DFT results

wurtzite AlN doped with Sc (16.7% of all cation sites), with the dopants restricted to alternating c-planes, stress: 0, cell: Al₄₀Sc₈N₄₈, polarization reversal path: lowest found without constraints, formula units switched: 48; HSE06 on r²SCAN+rVV10 geometries; theoretical band gap (at the transition state) 4.46 eV
NH₂ adsorbate layer on the Si termination of HfSi(210) (axis convention b < c < a), surface cell area 1.07 nm²; rev-vdW-DF2 (remark: not checked against measurements; lies above a mixture of thinner and denser layers in rev-vdW-DF2); mean formation energy per adsorbate (14.0 per nm², against NH3(g) and H2(g)) -0.17 eV
CI adsorbed on Ru(0001); rev-vdW-DF2; net Bader charge on the adsorbate -0.56 e; work function change on adsorption (one adsorbate per 1.02 nm²) -0.14 eV; highest harmonic wavenumber of the adsorbate 645 cm-1
amorphous SiO2 with 4.1 OH per nm², (diisopropylamino)silane adsorbed, 1.45 nm² cell; transition-state theory on HSE06-D3(BJ)//r²SCAN+rVV10 (remark: not checked against measurements; one patch of a glass that a learned potential made; the reference surface relaxed to a lower form; the slab has a lower form); Arrhenius activation energy of molecular desorption (250 °C) 1.05 eV; log10 of the rate constant of molecular desorption in s⁻¹ (150 °C) 6.9; log10 of the rate constant of molecular desorption in s⁻¹ (250 °C) 9.3; log10 of the rate constant of molecular desorption in s⁻¹ (350 °C) 10.9; log10 of the rate constant of molecular desorption in s⁻¹ (450 °C) 12.1
a-Si₃N₄ with 4.3 NH₂/nm² and 4.3 NH/nm², reaction N-[C2H6ClSi]* + Ru(EtCp)2 → N-Ru(EtCp)* + [C2H6ClSi]EtCp (Ru(EtCp)2 = bis(ethylcyclopentadienyl)ruthenium) at a full inhibitor layer of dichlorodimethylsilane (bound by SiMe2Cl2 + H* → SiC2H6Cl* + HCl; 2.6 per nm²), less one molecule per cell,, 1.16 nm² slab cell, gas phase at 10 Pa; transition-state theory on rev-vdW-DF2//r²SCAN+rVV10 (remark: not checked against measurements; from a constrained structure, not a true saddle; its edge-sharing tetrahedra may be unusually reactive; one patch of a glass that a learned potential made; the final products' energy is unknown; the slab has a lower form; with estimated vibrations); log10 of the net rate per site in s⁻¹, ignoring competing reactions (150 °C) -61.8; log10 of the net rate per site in s⁻¹, ignoring competing reactions (250 °C) -50.2; log10 of the net rate per site in s⁻¹, ignoring competing reactions (350 °C) -42.4
amorphous SiOCN with 11% H (modelled as Si40O40N18C10H14), reaction Si-N + H2 → Si-H + H-N of one molecule with one Si-N bond, at one 1.74 Å bond picked for a low transition state, with the attacked Si bonded to 1 O, 1 N and 2 C, and the leaving N to 1 H and 2 Si at angles of 113° and 121° to the bond; PBE0-D3(BJ) on r²SCAN+rVV10 geometries (remark: the glass is a bond-switching model; the highest of 2 saddles); theoretical gap of the cell at Γ (at the transition state) 6.23 eV
Si(100)-(2×1) slab with one OH at the same end of every dimer in a row and one H at the opposite end, Si atom (in SiH3; bonded to 3 H, and to O of the surface) of reacted Si2H6 (split into SiH3 (on Si) and H4OSi (with OH from the slab, with no bond to the surface)), 0.85 nm⁻² coverage; HSE06 ΔSCF on r²SCAN+rVV10 geometries (remark: not checked against measurements; other products may be lower); core-level Si 2p3/2 binding-energy shift (relative to Si bonded to 3 H and Si in gaseous Si2H6) -0.76 eV
reaction AlH(iPr-amd)* → AlH* + iPr-amd* on Co(0001), iPr-amd: N,N'-diisopropylacetamidinate; r²SCAN+rVV10//rev-vdW-DF2 (remark: the same calculation in rev-vdW-DF2 missed its lab check; its magnetic state may differ from rev-vdW-DF2's); activation barrier from the adsorbed reactant 0.31 eV
4H-SiC in P63mc, As on Si's site next to interstitial H, 4H polytype, charge +1, spin 1/2, on the quasi-cubic site of Si, about Cs symmetry, nucleus: H with 1 C at 1.13 Å, part of the defect, 3.51 Å from the atom with the most spin; HSE (remark: this charge is never the stable one); principal ¹H hyperfine value (smallest in size) 275 MHz; principal ¹H hyperfine value (middle in size) 276 MHz; principal ¹H hyperfine value (largest in size) 282 MHz
isolated neutral Ca–Ba atom pair, lowest state found, impact parameter b = 0, vs. Ecm; scalar-relativistic r²SCAN (remark: not checked against measurements); distance of closest approach (at 3000 eV) 0.4218 Å
amorphous InGaZnO4 of low density (5.24 g/cm³), In atom (bonded to 5 O at 2.05 to 2.28 Å), defect-free, quenched sample 3; r²SCAN (remark: such values missed their lab check, which had only other elements; a learned potential made the glass); quadrupole coupling C_Q of ¹¹⁵In 207 MHz; field-gradient asymmetry η 0.49
TiC in Fm-3m, Si migration by the interstitial mechanism; HSE06 on r²SCAN geometries (remark: not checked against measurements; a hybrid on so coarse a k-mesh is unreliable in a metal); migration barrier (in all three dimensions) 2.91 eV
the gas-phase ion-pair formation e⁻ + Ti(OH) → Ti⁺ + OH⁻ + e⁻; CCSD(T)//ωB97X-D3(BJ) (remark: not checked against measurements; a ground state's spin is unsure); thermochemical threshold energy at 0 K 9.67 eV
wurtzite ZnO in P63mc, S on O's site next to interstitial Zn, charge +2, atom: O with 5 Zn at 2.01 to 2.13 Å, 2.0 Å from the defect; r²SCAN ΔSCF (remark: such values missed their lab check); core-level O 1s binding-energy shift (relative to the perfect crystal) 1.18 eV; initial-state part of the O 1s shift (relative to the perfect crystal) 1.40 eV; final-state (screening) part of the O 1s shift (relative to the perfect crystal) -0.22 eV
amorphous-phase AlN, reaction Al-N + NH3 → Al-NH2 + H-N of one molecule with one Al-N bond, reaction at one typical 1.84 Å bond, where the attacked Al has 4 N ligands and the departing N binds 4 Al at 85°, 126° and 129° to that bond; PBE0-D3(BJ) on r²SCAN+rVV10 geometries (remark: barely checked against measurements; a learned potential made the glass; other bonds change too; probably about 0.2 eV too low, to judge by coupled cluster on molecules; the search is unsure in glasses with a metal; the attacked bond doesn't fully break; includes a lasting rearrangement of the glass); transition-state energy (relative to the free gas and the empty glass) 2.64 eV
B19 MoIr in Pmma, r2SCAN structure, axes b < a < c; LAK; product ρλ of resistivity and mean free path (constant mean free path, along a) 6.48 ×10⁻¹⁶ Ω m²; product ρλ of resistivity and mean free path (constant mean free path, along b) 6.25 ×10⁻¹⁶ Ω m²; product ρλ of resistivity and mean free path (constant mean free path, along c) 8.43 ×10⁻¹⁶ Ω m²; product ρλ of resistivity and mean free path (constant mean free path, from the conductivity's mean over directions) 6.93 ×10⁻¹⁶ Ω m²
reaction [FeCl₂(H₂O)₄] + Cl⁻ ⇌ [FeCl₃(H₂O)₂]⁻ + 2 H₂O in aqueous solution; PBE0-D3(BJ)/SMD//B3LYP-D4 with no outer waters (remark: the same calculation in ωB97M-V/SMD missed its lab check; the method's mean absolute error on like measurements is 8.8 log units); log10 of the binding constant at 25 °C 8.4
O adsorbed on clean Al(110), coverage 13.3 nm⁻², 0.90 nm² surface cell; RPBE//r²SCAN+rVV10 (remark: a rebuilt layer, which a real surface needn't reach; r2SCAN+rVV10 missed its lab check on level shifts); work function 4.21 eV; change in work function from the unmodified surface 0.18 eV
interfacial C in the Cu(111)/N-TaN(0001) coincidence interface (N-terminated TaN, WC structure type), 0.66 nm² of interface per solute atom, surface cell ratio 4:3, relative rotation 30°, residual TaN strain -0.6% / -0.6%; GGA-PBEsol (remark: the same calculation in r2SCAN missed its lab check; an idealized interface, with no sites tried inside the TaN; the fracture surfaces are metastable); Rice-Wang change in the work of separation per solute atom (negative if embrittling) (solute on the Cu fracture surface) 0.00 eV
gas-phase EI fragmentation pathway Si(SiH₃)Cl + e⁻ → Si(SiH₃) + Cl⁺ + 2e⁻; CCSD(T)//ωB97X-D3(BJ) (remark: not checked against measurements); thermochemical threshold energy at 0 K 17.17 eV
reaction cyclo[CH2CH2CH2CH2CH2CH]* → cyclo[CH2CH2CH2CH2CHCH]* + H* on Si-terminated hexagonal MoSi2(10-11); harmonic transition-state theory on r²SCAN+rVV10//rev-vdW-DF2 (remark: the same calculation in rev-vdW-DF2 missed its lab check on barriers); log10 of the forward rate constant in s⁻¹ (200 °C) -0.7; log10 of the forward rate constant in s⁻¹ (300 °C) 1.7; log10 of the forward rate constant in s⁻¹ (400 °C) 3.4; log10 of the backward rate constant in s⁻¹ (300 °C, per site at unit coverages) -1.0
a-InGaZnO (In:Ga:Zn = 5:1:6), O atom (bonded to 2 In and 2 Zn; 2.66 Å from the defect) at an O vacancy holding two H (charge 0; as two H on metals; the missing O was bonded to 1 In and 3 Zn; nearest metals Zn at 1.9 Å, Zn at 1.9 Å, In at 2.1 Å, Zn at 2.2 Å and In at 3.6 Å); r²SCAN (remark: not checked against measurements; a learned potential made the glass; with the core hole its sign may differ); initial-state O 1s binding-energy shift (relative to its element's mean in the defect-free film) -0.17 eV; initial-state O 1s binding-energy shift (relative to the same atom without the defect) -0.01 eV
β-Ga2O3 in C2/m, interstitial Fe, charge +1, 3 unpaired electrons, no free-carrier scattering, 1e20 defects/cm³, averaged over directions; HSE06 (partly with r²SCAN force constants) + T-matrix and Boltzmann transport (remark: the same calculation in r2SCAN missed its lab check on dopants that give free carriers; the defect's scattering is probably a little low; leaves out scattering by the defect's spin or reorientation; rough, as an atom is too loosely held to be harmonic); lattice thermal conductivity at 300 K (with only the defect's force-constant change, as if it had no mass) 13.3 W/(m K)
amorphous TiO2 with 4.1 OH per nm², reaction [C4H10O3P]H* + Hf(NMe2)4 → [C4H10O3P]Hf(NMe2)3* + HNMe2 (Hf(NMe2)4 = tetrakis(dimethylamido)hafnium) at a full inhibitor layer of butylphosphonic acid (bound by BuPO3H2 + OH* → PC4H10O3* + H2O; 3.4 per nm²), 1.46 nm² cell, gas at 10 Pa; transition-state theory on rev-vdW-DF2//r²SCAN+rVV10 (remark: not checked against measurements; from a constrained structure, not a true saddle; one patch of a glass that a learned potential made; the separated products may be too high; with estimated vibrations); log10 of the net rate per site in s⁻¹, ignoring competing reactions (150 °C) 3.9; log10 of the net rate per site in s⁻¹, ignoring competing reactions (250 °C) 2.2; log10 of the net rate per site in s⁻¹, ignoring competing reactions (350 °C) 0.9
an extra P atom in amorphous Ti42C17N41, relaxed from the largest voids, mean over sites; r²SCAN (remark: this method missed its lab check; a learned potential made the glass; some hops end in hardly any well; single hops understate the barrier to diffusion); barrier of the easiest single hop 1.41 eV; solution energy at the easiest hop's saddle (against bulk P) 1.83 eV
initially bare TiN(100), after replacing 2.8 N per nm² by 3 F each, 0.71 nm² cell; r²SCAN+rVV10 (remark: a rebuilt layer, which a real surface needn't reach; from a provisional projection); mean ICOHP of the intact back bonds to N before the modification (surface Ti bonded to 1 F of the added atoms) -3.35 eV; mean ICOHP of the intact back bonds to N after the modification (surface Ti bonded to 1 F of the added atoms) -3.61 eV
gas-phase dissociative ionization e⁻ + GeH2(vinyl) → GeH(vinyl) + H⁺ + 2 e⁻; ωB97M-V//ωB97X-D3(BJ) (remark: not checked against measurements); thermochemical threshold energy at 0 K 15.70 eV
gas-phase reaction Ti(C5Me5)(OiPr)3 → Ti(C5Me5)H(OiPr)2 + Me2CO; ωB97M(2)//PBE0-D3(BJ) (remark: not checked against measurements); activation enthalpy at 298 K (one step) 213.0 kJ/mol
clean (110) surface of molybdenum, Cl atom (bonded to Ta, and to Mo of the surface; one of 2 alike) of intact adsorbed TaCl5, 0.89 nm⁻² coverage; RPBE ΔSCF on r²SCAN+rVV10 geometries (remark: its lab check passed, but had no case like this; at best metastable, as a reacted form is lower); core-level Cl 2p3/2 binding energy (from the Fermi level, calibrated to one measured line) 198.91 eV
ZnEt2 adsorbed on Si0.5Ge0.5(100), with OH on each dimer's Si and H on its Ge, on alternate sides of the row, undissociated, 0.82 molecules/nm²; r²SCAN+rVV10 (remark: one random arrangement of the alloy; at best metastable, as a reacted form is lower in r2SCAN+rVV10); shortest bond from adsorbate Zn to surface O 2.44 Å; largest change in Zn-C bond length on adsorption 0.018 Å
W in Im3̄m, free-standing (100) slab, 3.01 nm thick,, number of atomic layers: 19, T: 300 K, transport axis: [001]; PBEsol on rescaled r²SCAN geometries (remark: not checked against measurements); ballistic conductance per width 28.9 G₀/nm; ballistic conductance per cross-sectional area 0.747 ×10¹⁵ S/m²; ratio to the bulk's ballistic conductance per area 0.755; ratio to the bulk's conductivity (at the same constant relaxation time) 0.439
model native oxide of Cu: Cu₂O(100), bridging OH coverage 5.6 per nm², bis(ethylcyclopentadienyl)ruthenium adsorbed on a full inhibitor layer of aniline (bound by aniline + OH* → C6H6N* + H2O; 4.2 per nm²), 1.43 nm² supercell; transition-state theory on r²SCAN+rVV10 (remark: not checked against measurements; with estimated vibrations); Arrhenius activation energy of molecular desorption (250 °C) 0.59 eV; log10 of the prefactor of molecular desorption in s⁻¹ (250 °C) 18.2; log10 of the rate constant of molecular desorption in s⁻¹ (150 °C) 11.2; log10 of the rate constant of molecular desorption in s⁻¹ (250 °C) 12.6